Calculated properties

| Compound | Space group | System | Functional | Remark | ΔHf [eV per atom] |
|---|---|---|---|---|---|
| Br2S2Zr | No. 12 | two-dimensional structure, 1L nanosheet | rVV10 | - | -1.4 |
| SrAu2SnS4 | I222 | - | BEEF-vdW | - | -0.8 |
| Ta2NbWC2 | P3m1 | - | vdW-DF3-opt2 | doubtful: it includes the strain energy of another functional's geometry | -0.5 |
| BaPt2Zn2 | No. 139 | - | MACE-MPA-0 (machine-learned potential) | - | -0.6 |
| Mg2Zn3SSe4 | Cm | - | DFT-r2SCAN | - | -1.1 |
| ZrSnSiGeO8 | I-4m2 | - | SevenNet-0 (machine-learned potential) | - | -2.3 |
| Ta2MoS5Se | Cm | sheet, 1 layer | DFT (LDA) | doubtful: it includes the strain energy of another functional's geometry | -1.1 |
| PbCdBr2I2 | C2/m | sheet, 1 layer | r2SCAN+rVV10 | doubtful: it includes the strain energy of another functional's geometry | -1.0 |
| As5BiY6 | No. 12 | - | DFT-HSE06 | doubtful: it includes the strain energy of another functional's geometry | -1.7 |
| PdRh2Se4 | No. 227 | - | MS-PBEl | doubtful: it includes the strain energy of another functional's geometry | -0.4 |
| Al3B3N3P2Sb | No. 157 | - | DFT-HSE06 | doubtful: it includes the strain energy of another functional's geometry | -0.6 |
| Ga2N4SnZn | No. 25 | - | WC | doubtful: it includes the strain energy of another functional's geometry | -0.2 |
| B4TaW2 | No. 71 | - | DFT-PBEsol | - | -0.6 |
| ordered ZrRhIn0.25Ga0.75 | No. 44 | - | DFT-PBEsol | - | -0.7 |
| PdAu12In6 | R-3 | - | optB86b-vdW | doubtful: it includes the strain energy of another functional's geometry | -0.1 |
| Al3Ir2RhZr3 | No. 189 | - | DFT-r2SCAN | - | -1.0 |